DFT results

Formula	Case	Theory	Remark	Result
t-hafnium(IV) oxide	substitutional B impurity at the O site (B_{O})	HSE06 hybrid DFT	-	maximum stable charge state 5 e; lowest value of q among the stable charge states -3 e
a-InGaZnO (In:Ga:Zn = 2:1:1)	In atom (bonded to 5 O; 2.70 Å from the defect) at an O vacancy (charge +2; the missing O was bonded to 2 In and 2 Zn; nearest metals Zn at 1.8 Å, Zn at 2.1 Å, In at 2.3 Å, In at 2.7 Å and Ga at 3.3 Å)	LAK on r2SCAN geometries	such values missed their lab check, which had only other elements; a learned potential made the glass; includes a lasting rearrangement of the glass	QCC C_Q for In-115 -192 MHz